Relaxed structures from a DFT study of interstitial Si at the C core of the 90° Shockley partial in SiC (F-43m)

They can include metastable forms and reference structures, such as a clean host or a free molecule. Learned potentials proposed many of the starting structures, and made any amorphous part.

The defect in the perfect supercell (C288Si289, charge -1, net moment 1 μB), relaxed in r2SCAN:
577
Lattice="16.0065 -15.0911 0 16.0065 15.0911 0 0 0 12.3218" pbc="T T T"
C 16.007 -13.202 -0.001
Si 17.785 -12.575 0
C 12.449 -10.688 -0.001
C 17.783 -10.689 0
Si 14.227 -10.06 0
Si 19.56 -10.062 0.001
C 8.893 -8.173 -0.001
C 14.227 -8.174 0
C 19.559 -8.175 0.001
Si 10.671 -7.545 0
Si 16.005 -7.546 0.001
Si 21.333 -7.546 0.003
C 10.671 -5.659 0
C 16.005 -5.66 0.001
C 21.329 -5.66 0.004
Si 7.115 -5.03 0
Si 12.449 -5.031 0
Si 17.782 -5.031 0.002
Si 23.09 -5.024 0.015
C 7.115 -3.144 0
C 12.45 -3.145 0.001
C 17.784 -3.145 0.001
C 23.116 -3.141 0.001
C 28.46 -3.098 0.005
Si 3.56 -2.515 -0.001
Si 8.893 -2.516 0
Si 14.228 -2.517 0.001
Si 19.56 -2.515 0.001
Si 24.883 -2.49 0.012
C 3.557 -0.63 0
C 8.893 -0.629 0.001
C 14.228 -0.63 0.001
C 19.563 -0.629 0.001
C 24.895 -0.618 0.002
C 30.238 -0.619 -0.001
Si 0.005 0.007 0
Si 5.335 -0.002 0
Si 10.671 -0.003 0.002
Si 16.008 -0.003 0.001
Si 21.34 0.002 0
Si 26.675 0.008 0.001
C 5.333 1.883 0.001
C 10.671 1.886 0.002
C 16.009 1.883 0.002
C 21.342 1.887 0
C 26.677 1.89 -0.001
Si 7.109 2.507 0.003
Si 12.45 2.506 0
Si 17.787 2.512 0.001
Si 23.119 2.518 -0.001
Si 28.455 2.519 -0.001
C 7.105 4.394 0.002
C 12.452 4.409 0.001
C 17.787 4.4 0.001
C 23.121 4.403 -0.001
Si 8.878 5.004 0.006
Si 14.242 5.001 0.012
Si 19.567 5.029 0
Si 24.899 5.032 -0.001
C 8.849 6.897 0.007
C 14.255 6.896 0.032
C 19.567 6.916 0
Si 16.038 7.542 0.008
Si 21.345 7.546 0
C 16.001 9.427 0.001
C 21.343 9.432 -0.001
Si 17.794 10.063 -0.001
C 17.785 11.947 -0.001
Si 14.248 12.598 0.005
Si 10.586 7.425 0.145
Si 12.54 10.18 0.133
Si 15.117 -12.574 1.54
C 15.116 -10.689 1.54
C 20.449 -10.691 1.541
Si 11.559 -10.059 1.54
Si 16.894 -10.06 1.541
C 11.56 -8.174 1.54
C 16.893 -8.175 1.541
C 22.22 -8.177 1.545
Si 8.004 -7.545 1.54
Si 13.338 -7.545 1.54
Si 18.669 -7.546 1.542
C 8.004 -5.659 1.54
C 13.338 -5.66 1.541
C 18.67 -5.66 1.543
C 24.012 -5.662 1.532
Si 9.782 -5.03 1.54
Si 15.116 -5.031 1.541
Si 20.444 -5.029 1.544
C 4.447 -3.144 1.539
C 9.782 -3.144 1.541
C 15.117 -3.145 1.541
C 20.45 -3.144 1.542
C 25.792 -3.149 1.53
Si 6.226 -2.516 1.54
Si 11.561 -2.516 1.541
Si 16.895 -2.517 1.542
Si 22.224 -2.511 1.543
C 0.89 -0.627 1.54
C 6.225 -0.63 1.541
C 11.561 -0.63 1.541
C 16.896 -0.631 1.541
C 22.229 -0.627 1.54
C 27.565 -0.618 1.542
Si 2.669 0.001 1.54
Si 8.003 -0.002 1.541
Si 13.339 -0.003 1.541
Si 18.674 -0.001 1.541
Si 24.005 0.008 1.542
Si 29.346 0.007 1.542
C 2.667 1.886 1.54
C 8.002 1.884 1.542
C 13.339 1.886 1.541
C 18.675 1.885 1.541
C 24.008 1.89 1.54
C 29.345 1.89 1.54
Si 4.445 2.514 1.541
Si 9.78 2.507 1.545
Si 15.122 2.506 1.544
Si 20.453 2.515 1.54
Si 25.787 2.519 1.54
C 9.78 4.397 1.544
C 15.124 4.392 1.547
C 20.454 4.401 1.54
C 25.788 4.404 1.539
Si 6.218 5.026 1.545
Si 16.903 5.025 1.544
Si 22.232 5.031 1.54
C 16.906 6.913 1.546
C 22.233 6.917 1.54
Si 18.684 7.544 1.542
C 18.675 9.431 1.539
Si 20.456 10.061 1.539
C 15.121 11.95 1.541
Si 16.903 12.579 1.542
Si 23.985 -7.548 1.558
Si 25.767 -5.02 1.574
Si 27.561 -2.49 1.557
Si 11.564 5.003 1.555
C 11.577 6.896 1.578
Si 13.35 7.535 1.56
C 13.361 9.424 1.575
Si 15.145 10.069 1.553
C 16.006 -13.204 3.08
Si 17.784 -12.576 3.081
C 12.448 -10.688 3.08
C 17.783 -10.69 3.081
Si 14.227 -10.06 3.08
Si 19.56 -10.061 3.082
C 8.893 -8.173 3.08
C 14.226 -8.174 3.081
C 19.558 -8.175 3.082
Si 10.671 -7.545 3.08
Si 16.004 -7.546 3.081
Si 21.332 -7.547 3.085
C 10.671 -5.659 3.08
C 16.004 -5.66 3.082
C 21.342 -5.66 3.08
Si 7.116 -5.03 3.08
Si 12.449 -5.031 3.081
Si 17.782 -5.031 3.082
Si 23.116 -5.026 3.084
C 7.115 -3.144 3.08
C 12.449 -3.145 3.081
C 17.784 -3.145 3.082
C 23.119 -3.143 3.079
C 28.457 -3.141 3.08
Si 3.56 -2.514 3.08
Si 8.893 -2.516 3.081
Si 14.228 -2.517 3.081
Si 19.561 -2.515 3.082
Si 24.893 -2.514 3.084
C 3.558 -0.629 3.08
C 8.893 -0.63 3.081
C 14.228 -0.631 3.081
C 19.562 -0.629 3.081
C 24.899 -0.629 3.077
C 30.235 -0.626 3.08
Si 0.001 0.002 3.08
Si 5.336 -0.001 3.081
Si 10.671 -0.004 3.082
Si 16.007 -0.004 3.082
Si 21.339 0.001 3.081
Si 26.675 0.009 3.082
C 5.335 1.886 3.081
C 10.672 1.883 3.083
C 16.008 1.882 3.083
C 21.342 1.887 3.08
C 26.675 1.891 3.08
Si 7.113 2.513 3.082
Si 12.451 2.505 3.086
Si 17.787 2.512 3.081
Si 23.119 2.518 3.08
Si 28.455 2.518 3.08
C 7.112 4.4 3.082
C 12.454 4.392 3.087
C 17.789 4.399 3.082
C 23.12 4.403 3.08
Si 8.888 5.024 3.086
Si 14.233 5.023 3.084
Si 19.567 5.029 3.081
Si 24.898 5.032 3.079
C 8.89 6.915 3.083
C 14.235 6.912 3.085
C 19.568 6.916 3.081
Si 10.665 7.543 3.102
Si 16.015 7.543 3.085
Si 21.346 7.546 3.08
C 10.676 9.428 3.074
C 16.017 9.43 3.085
C 21.344 9.432 3.079
Si 12.45 10.068 3.104
Si 17.795 10.062 3.082
C 17.788 11.947 3.08
Si 14.232 12.582 3.082
Si 15.116 -12.575 4.62
C 15.116 -10.689 4.62
C 20.451 -10.69 4.622
Si 11.559 -10.059 4.62
Si 16.893 -10.061 4.621
C 11.559 -8.173 4.62
C 16.892 -8.175 4.621
C 22.226 -8.175 4.622
Si 8.005 -7.545 4.62
Si 13.337 -7.545 4.621
Si 18.669 -7.545 4.621
Si 24.001 -7.548 4.622
C 8.004 -5.659 4.62
C 13.338 -5.66 4.621
C 18.673 -5.66 4.621
C 24.01 -5.66 4.621
Si 9.782 -5.03 4.621
Si 15.115 -5.031 4.622
Si 20.45 -5.03 4.621
Si 25.781 -5.023 4.619
C 4.449 -3.144 4.62
C 9.782 -3.145 4.621
C 15.116 -3.145 4.622
C 20.452 -3.144 4.621
C 25.788 -3.143 4.619
Si 6.227 -2.515 4.621
Si 11.56 -2.517 4.622
Si 16.895 -2.517 4.622
Si 22.228 -2.513 4.62
Si 27.565 -2.507 4.62
C 0.89 -0.628 4.62
C 6.225 -0.629 4.621
C 11.561 -0.631 4.622
C 16.896 -0.632 4.622
C 22.23 -0.628 4.62
C 27.565 -0.625 4.619
Si 2.669 0 4.62
Si 8.003 -0.001 4.622
Si 13.34 -0.005 4.622
Si 18.673 -0.001 4.621
Si 24.007 0.001 4.619
Si 29.345 0.004 4.619
C 2.667 1.886 4.621
C 8.003 1.885 4.622
C 13.342 1.879 4.622
C 18.675 1.885 4.621
C 24.009 1.887 4.619
C 29.344 1.889 4.62
Si 4.445 2.514 4.621
Si 9.782 2.511 4.622
Si 15.12 2.509 4.623
Si 20.453 2.515 4.62
Si 25.786 2.52 4.619
C 9.782 4.399 4.622
C 15.121 4.397 4.622
C 20.455 4.401 4.62
C 25.787 4.404 4.62
Si 6.221 5.029 4.622
Si 11.56 5.021 4.623
Si 16.9 5.027 4.621
Si 22.232 5.032 4.62
C 11.563 6.912 4.622
C 16.901 6.914 4.621
C 22.234 6.918 4.62
Si 13.343 7.543 4.62
Si 18.68 7.544 4.621
C 13.345 9.43 4.621
C 18.681 9.431 4.62
Si 15.125 10.063 4.621
Si 20.458 10.061 4.62
C 15.119 11.947 4.619
Si 16.9 12.578 4.619
Si 10.661 7.541 6.141
Si 12.45 10.072 6.136
C 16.006 -13.204 6.16
Si 17.784 -12.576 6.161
C 12.448 -10.688 6.16
C 17.783 -10.69 6.161
Si 14.227 -10.06 6.161
Si 19.56 -10.061 6.161
C 8.893 -8.173 6.16
C 14.226 -8.174 6.161
C 19.558 -8.175 6.161
Si 10.671 -7.545 6.161
Si 16.004 -7.546 6.161
Si 21.333 -7.546 6.158
C 10.671 -5.659 6.161
C 16.005 -5.66 6.161
C 21.341 -5.66 6.162
Si 7.116 -5.03 6.161
Si 12.449 -5.031 6.161
Si 17.782 -5.031 6.161
Si 23.114 -5.027 6.157
C 7.115 -3.144 6.161
C 12.449 -3.145 6.162
C 17.783 -3.145 6.161
C 23.12 -3.144 6.161
C 28.457 -3.14 6.157
Si 3.56 -2.514 6.16
Si 8.893 -2.516 6.161
Si 14.228 -2.517 6.163
Si 19.561 -2.515 6.161
Si 24.894 -2.511 6.155
C 3.558 -0.629 6.16
C 8.893 -0.63 6.161
C 14.228 -0.631 6.163
C 19.563 -0.629 6.161
C 24.898 -0.628 6.16
C 30.235 -0.626 6.159
Si 0.001 0.003 6.159
Si 5.336 0 6.161
Si 10.671 -0.004 6.162
Si 16.007 -0.004 6.162
Si 21.34 0.002 6.16
Si 26.674 0.008 6.156
C 5.335 1.886 6.161
C 10.672 1.883 6.162
C 16.009 1.882 6.161
C 21.342 1.887 6.16
C 26.675 1.891 6.159
Si 7.112 2.513 6.162
Si 12.452 2.506 6.159
Si 17.787 2.512 6.161
Si 23.119 2.517 6.159
Si 28.455 2.518 6.159
C 7.112 4.4 6.162
C 12.454 4.392 6.158
C 17.788 4.399 6.16
C 23.121 4.403 6.16
Si 8.889 5.025 6.158
Si 14.232 5.023 6.16
Si 19.567 5.029 6.16
Si 24.899 5.032 6.16
C 8.889 6.914 6.16
C 14.233 6.914 6.16
C 19.569 6.916 6.16
Si 16.015 7.544 6.157
Si 21.346 7.546 6.16
C 10.676 9.429 6.167
C 16.017 9.43 6.156
C 21.344 9.432 6.161
Si 17.794 10.062 6.158
C 17.788 11.947 6.159
Si 14.231 12.581 6.156
Si 15.117 -12.574 7.7
C 15.116 -10.688 7.701
C 20.449 -10.691 7.701
Si 11.559 -10.059 7.7
Si 16.894 -10.06 7.701
C 11.56 -8.173 7.701
C 16.893 -8.175 7.702
C 22.22 -8.177 7.699
Si 8.005 -7.545 7.701
Si 13.338 -7.545 7.701
Si 18.669 -7.546 7.701
Si 23.985 -7.548 7.681
C 8.004 -5.659 7.701
C 13.338 -5.659 7.702
C 18.67 -5.66 7.701
C 24.01 -5.663 7.708
Si 9.782 -5.03 7.701
Si 15.116 -5.031 7.702
Si 20.444 -5.029 7.698
Si 25.763 -5.017 7.669
C 4.447 -3.144 7.701
C 9.782 -3.144 7.702
C 15.117 -3.145 7.702
C 20.45 -3.144 7.7
C 25.792 -3.145 7.707
Si 6.226 -2.516 7.701
Si 11.561 -2.516 7.702
Si 16.895 -2.517 7.702
Si 22.224 -2.511 7.697
Si 27.561 -2.489 7.678
C 0.89 -0.627 7.7
C 6.225 -0.63 7.701
C 11.561 -0.63 7.702
C 16.896 -0.631 7.702
C 22.23 -0.627 7.699
C 27.564 -0.617 7.697
Si 2.669 0.001 7.7
Si 8.003 -0.003 7.701
Si 13.339 -0.003 7.704
Si 18.674 -0.001 7.701
Si 24.005 0.008 7.696
Si 29.346 0.007 7.697
C 2.667 1.886 7.701
C 8.002 1.884 7.702
C 13.339 1.887 7.704
C 18.675 1.885 7.701
C 24.008 1.891 7.698
C 29.345 1.89 7.699
Si 4.445 2.514 7.701
Si 9.78 2.507 7.701
Si 15.122 2.507 7.7
Si 20.453 2.515 7.7
Si 25.786 2.519 7.699
C 9.78 4.398 7.701
C 15.124 4.393 7.697
C 20.454 4.401 7.7
C 25.788 4.404 7.7
Si 6.218 5.026 7.7
Si 11.563 5.003 7.688
Si 16.903 5.025 7.7
Si 22.232 5.031 7.7
C 11.575 6.896 7.667
C 16.905 6.914 7.696
C 22.233 6.917 7.7
Si 13.348 7.537 7.69
Si 18.684 7.544 7.698
C 13.361 9.426 7.666
C 18.675 9.431 7.701
Si 15.145 10.07 7.685
Si 20.456 10.061 7.701
C 15.121 11.95 7.698
Si 16.903 12.58 7.698
Si 10.586 7.44 9.095
Si 12.526 10.175 9.103
C 16.007 -13.202 9.241
Si 17.785 -12.575 9.241
C 12.449 -10.688 9.241
C 17.783 -10.689 9.242
Si 14.227 -10.06 9.241
Si 19.561 -10.062 9.242
C 8.893 -8.173 9.241
C 14.227 -8.174 9.242
C 19.558 -8.175 9.242
Si 10.671 -7.545 9.241
Si 16.005 -7.546 9.242
Si 21.331 -7.547 9.24
C 10.671 -5.659 9.242
C 16.005 -5.66 9.242
C 21.331 -5.66 9.239
Si 7.116 -5.03 9.241
Si 12.449 -5.031 9.242
Si 17.782 -5.031 9.242
Si 23.092 -5.021 9.226
C 7.115 -3.144 9.241
C 12.45 -3.145 9.242
C 17.784 -3.145 9.242
C 23.115 -3.14 9.239
C 28.46 -3.1 9.232
Si 3.56 -2.515 9.241
Si 8.893 -2.516 9.242
Si 14.228 -2.517 9.242
Si 19.561 -2.514 9.241
Si 24.881 -2.492 9.226
C 3.557 -0.63 9.241
C 8.893 -0.629 9.242
C 14.229 -0.63 9.243
C 19.563 -0.629 9.242
C 24.895 -0.618 9.237
C 30.238 -0.618 9.239
Si 0.004 0.006 9.24
Si 5.335 -0.002 9.242
Si 10.671 -0.003 9.242
Si 16.008 -0.003 9.243
Si 21.34 0.002 9.24
Si 26.675 0.01 9.237
C 5.333 1.883 9.242
C 10.671 1.886 9.242
C 16.008 1.883 9.242
C 21.342 1.887 9.241
C 26.676 1.891 9.24
Si 7.11 2.508 9.241
Si 12.449 2.507 9.245
Si 17.787 2.512 9.242
Si 23.119 2.518 9.24
Si 28.455 2.518 9.24
C 7.105 4.394 9.242
C 12.449 4.411 9.245
C 17.788 4.399 9.241
C 23.121 4.403 9.24
Si 8.876 5.002 9.238
Si 14.242 5.003 9.233
Si 19.567 5.029 9.241
Si 24.899 5.032 9.24
C 8.851 6.897 9.236
C 14.256 6.896 9.211
C 19.567 6.916 9.24
Si 16.037 7.541 9.234
Si 21.346 7.546 9.24
C 15.999 9.429 9.241
C 21.344 9.432 9.241
Si 17.794 10.064 9.241
C 17.785 11.947 9.24
Si 14.249 12.601 9.232
C 10.688 9.417 9.276
Si 15.117 -12.573 10.781
C 15.116 -10.688 10.781
C 20.449 -10.692 10.783
Si 11.559 -10.059 10.781
Si 16.894 -10.06 10.782
C 11.56 -8.173 10.781
C 16.893 -8.175 10.782
C 22.222 -8.177 10.782
Si 23.985 -7.555 10.784
Si 8.004 -7.545 10.781
Si 13.338 -7.545 10.782
Si 18.67 -7.546 10.782
C 8.004 -5.659 10.781
C 13.338 -5.659 10.782
C 18.67 -5.66 10.783
C 23.963 -5.666 10.783
Si 9.782 -5.03 10.782
Si 15.116 -5.031 10.783
Si 20.443 -5.029 10.782
Si 25.623 -4.912 10.768
C 4.447 -3.144 10.781
C 9.782 -3.144 10.782
C 15.117 -3.145 10.783
C 20.45 -3.144 10.782
C 25.778 -3.098 10.78
Si 6.226 -2.515 10.782
Si 11.56 -2.516 10.783
Si 16.895 -2.517 10.783
Si 22.224 -2.509 10.781
Si 27.565 -2.494 10.781
C 0.888 -0.63 10.781
C 6.225 -0.629 10.782
C 11.56 -0.63 10.783
C 16.896 -0.631 10.783
C 22.229 -0.627 10.781
C 27.566 -0.622 10.779
Si 2.669 -0.001 10.781
Si 8.004 -0.002 10.783
Si 13.34 -0.004 10.783
Si 18.674 -0.001 10.782
Si 24.005 0.007 10.78
Si 29.347 0.009 10.78
C 2.666 1.885 10.781
C 8.004 1.887 10.783
C 13.34 1.885 10.783
C 18.675 1.885 10.782
C 24.009 1.89 10.78
C 29.345 1.89 10.781
Si 4.444 2.513 10.782
Si 9.783 2.507 10.782
Si 15.122 2.506 10.784
Si 20.453 2.515 10.781
Si 25.787 2.519 10.78
C 9.781 4.41 10.782
C 15.121 4.397 10.783
C 20.454 4.401 10.781
C 25.788 4.404 10.781
Si 6.218 5.025 10.782
Si 11.559 4.987 10.788
Si 16.904 5.025 10.781
Si 22.232 5.031 10.781
C 16.902 6.914 10.782
C 22.233 6.917 10.781
C 11.558 6.97 10.786
Si 13.509 7.437 10.781
Si 18.684 7.544 10.782
Si 11.562 8.809 10.776
C 13.298 9.415 10.784
C 18.675 9.431 10.781
Si 15.158 10.073 10.785
Si 20.457 10.061 10.781
C 15.108 11.944 10.779
Si 16.904 12.578 10.78
C 10.695 9.411 12.279
